First-principles data

GGA-PBEsol gives PtZn5Co3 (space group Imm2) an average distance d_avg from Co to the 12 nearest atoms of 2.591 angstrom.
GGA-PBEsol gives Ni₆Co₄CuAl (space group Imm2) an average distance d_avg from Co to the 12 nearest atoms of 2.463 angstrom.
GGA-PBEsol predicts that Ni₃AgCoCuSn₂ (space group Pm) has an average distance d_avg from Co to the 12 nearest atoms of 2.680 angstrom.
GGA-PBEsol gives Fe₃Co₂Ni₅ (space group P2/m) an average distance d_avg from Co to the 12 nearest atoms of 2.462 angstrom.
r²SCAN predicts that Mn₂CoNi₁₂ (space group C2/m) has an average distance d_avg from Co to the 12 nearest atoms of 2.504 angstrom and an average distance d_avg from Mn to the 12 nearest atoms of 2.513 angstrom.
r²SCAN gives Rh₃CoRu₄ (space group P2/m) an average distance d_avg from Co to the 12 nearest atoms of 2.652 angstrom and an average distance d_avg from Ru to the 12 nearest atoms of 2.665 angstrom.
GGA-PBEsol predicts that MnCo₂Ru₃ (space group Amm2) has an average distance d_avg from Co to the 12 nearest atoms of 2.553 angstrom.
r²SCAN gives Y2AlCo2Ir (space group C2/m) an average distance d_avg from Co to the 12 nearest atoms of 2.824 angstrom and an average distance d_avg from Ir to the 12 nearest atoms of 2.827 angstrom.